compound; symmetry; system; theory; remark; substitution energy [eV]
ScPt2Ag; I4/mmm; Li_Ag center, substituted fraction x = 1/8; DFT (r2SCAN); -; -0.7
CsLiHgTe2; I-4m2; Au substituting for Hg, 1 in 5; BLYP; doubtful: it includes the strain energy of another functional's geometry; 1.4
Cd2HgS2Se; Imm2; P_Se center, substituted fraction x = 1/5; MACE-MPA-0 (machine-learned potential); -; 1.1
Zn2BiVO6; P-1; Cd_Bi center, substituted fraction x = 1/4; DFT (r2SCAN); -; 2.2
Mg5YPt; Cmcm; Zn substituting for Pt, 1 in 6; MACE-MPA-0 (machine-learned potential); -; 2.1
Mo4As3P; Pm; Sb_As center (site 1 of 3), substituted fraction x = 1/12; SevenNet-0 (machine-learned potential); -; 0.7
Sc2Se; P63/mmc; Zr_Sc center, substituted fraction x = 1/16; hybrid DFT (HSE06); doubtful: the cell isn't fully relaxed; 0.0
Mo3Ir; Pm-3n; Sc substituting for Ir, 1 in 8; DFT (r2SCAN); -; 1.0
Be2H4BNO3F2; R3; Sn substituting for B, 1 in 4; SevenNet-l3i5+D3(BJ) (machine-learned potential); -; 4.9
PoSbI; C2/m; Se_I center, substituted fraction x = 1/12; PET-MAD-S 1.6+D3(BJ) (machine-learned potential); -; 1.2
NiAg4Al5; Pm; Si_Al center (site 1 of 5), substituted fraction x = 1/20; DFT-PBEsol; -; 0.8
HfVCo4; F-43m; Sc substituting for Hf, 1 in 4; MACE-MPA-0 (machine-learned potential); -; 0.2